Calculated properties

Task: estimate the DFT (PBEsol) result for Sr3Ta2ZrO9 in P-3m1.
Answer: lowest optical phonon at the zone centre (negative if imaginary) 62.31 cm⁻¹